GeSb2SeTe3, neutral antisite tellurium on the selenium sublattice (TeSe) in a sheet, 28-atom supercell, elemental reference states; GGA-PBE (remark: doubtful: it includes the strain energy of another functional's geometry); formation energy: 0.2 eV
wurtzite GaN (space group P63mc), neutral N interstitial, 36-atom cell, N-rich; SevenNet-l3i5 (machine-learned potential); formation energy: 3.5 eV
Ga2AsSb (space group P3m1), neutral Cu interstitial, 36-atom cell, from the pure elements; r²SCAN; formation energy: 1.7 eV
SnSi7Ge8 (space group Pm), neutral Ge vacancy (site 5 of 8), 32-atom cell, from the pure elements; GGA-PBE; formation energy: 2.3 eV
BN (space group Cmc21), neutral B interstitial, under +1% of biaxial strain in the (11-20) plane, 32-atom cell, N-rich; GGA-PBEsol; formation energy: 13.8 eV
scandium gallium carbide (ScGa3C3) (space group P63/mmc), neutral missing gallium atom (VGa) (4-fold site), 56-atom supercell, elemental reference states; PET-MAD-S 1.6+D3(BJ) (machine-learned potential); formation energy: 3.7 eV
BiSb5Se3Te6 (space group Cm), neutral Te vacancy (site 5 of 6), 45-atom cell, from the pure elements; PBEsol+D3(BJ) (remark: doubtful: it includes the strain energy of another functional's geometry); formation energy: 2.0 eV
ordered Mg0.6Zn0.4O (space group R-3m), neutral lithium in an interstitial position (Li_i), 40-atom supercell, elemental reference states; GGA-PBE (remark: doubtful: it includes the strain energy of another functional's geometry); formation energy: 2.9 eV
niobium titanium oxide (NbTi3O8) (space group Pmm2), neutral missing titanium atom (VTi) (site 1 of 3), 24-atom supercell, elemental reference states; MACE-MPA-0 (machine-learned potential); formation energy: 9.5 eV
Hf2S2SeTe (space group P3m1), neutral missing hafnium atom (VHf) (6-fold site), 24-atom supercell, elemental reference states; rev-vdW-DF2 (remark: doubtful: it includes the strain energy of another functional's geometry); formation energy: 6.5 eV
ordered AlAs0.5Sb0.5 (space group P3m1), neutral antisite arsenic on the aluminum sublattice (AsAl) (site 6 of 6), 48-atom supercell, elemental reference states; r2SCAN+D4 (remark: doubtful: it includes the strain energy of another functional's geometry); formation energy: 1.7 eV
Al2As2GaP (space group P3m1), neutral missing gallium atom (VGa), 24-atom supercell, elemental reference states; GGA-PBEsol; formation energy: 3.4 eV
intermetallic SrPd5 (space group P6/mmm), neutral oxygen in an interstitial position (O_i), 36-atom host supercell, Pd-rich regime; LDA; formation energy: -1.0 eV
hafnium titanium vanadium oxide (HfTi2VO8) (space group Cmmm), neutral missing oxygen atom (Va_O) (next to 1 Hf and 2 Ti), 24-atom supercell, elemental reference states; LDA; formation energy: 5.2 eV
strontium silicide (SrSi2) (space group Pnma), neutral missing silicon atom (VSi) (site 2 of 3), 24-atom host supercell, Si-rich regime; GGA-PBEsol; formation energy: 1.2 eV
tungsten ruthenium silicide (WRuSi) (space group P31m), neutral antisite tungsten on the silicon sublattice (WSi) (3-fold site), 27-atom supercell, elemental reference states; MACE-MPA-0 (machine-learned potential); formation energy: 2.6 eV
ordered Sn0.5Ge0.5 (space group P-3m1), neutral missing tin atom (VSn) (next to 4 Ge), 32-atom host supercell, Ge-rich regime; LDA (remark: doubtful: it includes the strain energy of another functional's geometry); formation energy: 2.8 eV
ordered Zr0.5Ti0.5N (space group R-3m), neutral missing nitrogen atom (VN) (next to 6 Ti), 32-atom supercell, elemental reference states; PET-OMat-S (machine-learned potential); formation energy: 2.6 eV
ordered Ge0.5Si2.5N4 (space group I-4), neutral hydrogen in an interstitial position (H_i), 56-atom supercell, elemental reference states; GGA-PBEsol; formation energy: 2.6 eV
ordered Ge1.5Si1.5N4 (space group R3), neutral missing silicon atom (VSi), 28-atom supercell, elemental reference states; LDA (remark: doubtful: it includes the strain energy of another functional's geometry); formation energy: 10.9 eV
SiO2 (space group P1), neutral O vacancy (site 5 of 8), 24-atom cell, Si-rich; MACE-MPA-0 (machine-learned potential); formation energy: 1.8 eV
tungsten molybdenum sulfide (W2MoS6) (space group Cm), neutral hydrogen in an interstitial position (H_i), 36-atom supercell, elemental reference states; r2SCAN+rVV10 (remark: doubtful: it includes the strain energy of another functional's geometry); formation energy: 1.8 eV
CNZr3 (space group R32), neutral zirconium self-interstitial (Zr_i), 30-atom supercell, elemental reference states; SevenNet-0 (machine-learned potential); formation energy: 4.4 eV
ordered Ge0.25Si0.75 (space group Cm), neutral missing silicon atom (VSi) (site 1 of 9), 36-atom host supercell, Ge-rich regime; vdW-DF-cx (remark: doubtful: it includes the strain energy of another functional's geometry); formation energy: 3.7 eV